{"compound": "CaMgS2", "space_group": "P4/mmm, No. 123", "method": "rMGGAC", "directionally averaged hole effective mass (harmonic mean) [mₑ]": 0.572}